Computed values

Pa$_{2}$CeO$_{7}$ [R-3m] by HSE06 => mean atomic volume 13.3 Å³ per atom
Na2B12H12 [P21/c] by r2SCAN => ΔH$_{f}$ -0.36 eV atom⁻¹